DFT results

Crystal; Symmetry; Method; Remark; Result
BaAg₂SiS₃Se; P1; revTPSS; -; hole mass (harmonic mean over directions) 0.421 m_e
BeAg2SiTe4; I-4; DFT (LDA); -; hole mass (harmonic mean over directions) 0.201 m_e
InAl₃P₂Sb₂; R3m; r2SCAN+D4+SOC; -; hole mass (harmonic mean over directions) 0.231 m_e
GaAl₃AsP₂Sb; Amm2; HISS; -; "hole mass (harmonic mean over directions) 0.271 m_e; shear modulus (Hill average) 47.97 GPa; Young's modulus (Hill average) 119.9 GPa; highest zone-centre vibration of the computed cell 430.6 cm⁻¹; energy of mixing from GaAl3As3Sb and GaAl3P3Sb in the Amm2 structure -2.449 meV/atom; Poisson's ratio (Hill average) 0.250"
NaCuHgGeSSe₃; P1; TASK; -; hole mass (harmonic mean over directions) 0.571 m_e
strontium tin sulfide SrSnS₂; Cm; DFT-r2SCAN; -; hole mass (harmonic mean over directions) 0.156 m_e
cesium sodium indium bromide CsNaIn₂Br₄; P2/m; DFT-r2SCAN; -; hole mass (harmonic mean over directions) 1.067 m_e
intermetallic Cs₂SrMgBi₂; P4̄m2; TASK; doubtful; hole mass (harmonic mean over directions) 1.060 m_e
Sr2Ga2Al2TeS7; Cm; DFT-PBEsol; doubtful; hole mass (harmonic mean over directions) 0.837 m_e
AsP₅; Cm; r2SCAN+D3(BJ)-ATM; -; hole mass (harmonic mean over directions) 0.448 m_e
Sc₂Al₂GeO₈; C2/m; DFT-PBEsol; -; "hole mass (harmonic mean over directions) 1.694 m_e; shear modulus (Hill average) 70.48 GPa; Young's modulus (Hill average) 183.6 GPa; highest zone-centre vibration of the computed cell 767.5 cm⁻¹; Poisson's ratio (Hill average) 0.303; longitudinal speed of sound in a polycrystal 7.707 km/s"
Zn₂SnGe₂O₈; C2/m; DFT-PBEsol; doubtful; hole mass (harmonic mean over directions) 1.489 m_e
HgPb₃STe₃; R3m; DFT (LDA); -; hole mass (harmonic mean over directions) 0.235 m_e
Li₂BaSiS₄; I4̄2m; r2SCAN+D4; -; hole mass (harmonic mean over directions) 0.938 m_e
potassium barium tungsten oxide K₂BaW₂O₈; R3̄m; DFT-r2SCAN; doubtful; hole mass (harmonic mean over directions) 4.099 m_e
CdMg₂SeTe₂; C222; DFT-r2SCAN; -; hole mass (harmonic mean over directions) 0.459 m_e